First-principles data

| Formula | Case | Theory | Remark | Result |
|---|---|---|---|---|
| gaseous W(C2H4)(CO)4 | name: tetracarbonyl(ethylene)tungsten | ωB97M-V//ωB97X-D3(BJ) | - | W 5d character of the orbital vacated on vertical ionization 51 %; O 2p character of the orbital vacated on vertical ionization 22 %; C 2p character of the orbital vacated on vertical ionization 21 %; root-mean-square radius of the orbital emptied on vertical ionisation 1.9 Å |
| gaseous WOCl3 | name: trichlorooxotungsten | ωB97M-V//ωB97X-D3(BJ) | - | W 5d character of the orbital vacated on vertical ionization 61 %; Cl 3p character of the orbital vacated on vertical ionization 31 %; root-mean-square radius of the orbital emptied on vertical ionisation 1.7 Å |
| gaseous WO(NH2)2 | name: diamidooxotungsten | ωB97M-V//ωB97X-D3(BJ) | - | W 5d character of the orbital vacated on vertical ionization 65 %; W 6s character of the orbital vacated on vertical ionization 32 %; root-mean-square radius of the orbital emptied on vertical ionisation 1.5 Å |
| gaseous WF4Cl | name: chlorotetrafluorotungsten | ωB97M-V//ωB97X-D3(BJ) | - | W 5d character of the orbital vacated on vertical ionization 63 %; F 2p character of the orbital vacated on vertical ionization 20 %; Cl 3p character of the orbital vacated on vertical ionization 11 %; residual weight of the vertically ionized orbital after projecting out the occupied free-atom shells 5 %; root-mean-square radius of the orbital emptied on vertical ionisation 1.5 Å |
| gaseous W(CO)(N2) | name: carbonyl(dinitrogen)tungsten | ωB97M-V//ωB97X-D3(BJ) | a ground state's spin is unsure | W 5d character of the orbital vacated on vertical ionization 61 %; C 2p character of the orbital vacated on vertical ionization 16 %; O 2p character of the orbital vacated on vertical ionization 14 %; N 2p character of the orbital vacated on vertical ionization 8 %; root-mean-square radius of the orbital emptied on vertical ionisation 1.9 Å |
| gaseous WCl5(AsH3) | name: (arsine)pentachlorotungsten | ωB97M-V//ωB97X-D3(BJ) | - | W 5d character of the orbital vacated on vertical ionization 62 %; Cl 3p character of the orbital vacated on vertical ionization 35 %; root-mean-square radius of the orbital emptied on vertical ionisation 1.8 Å |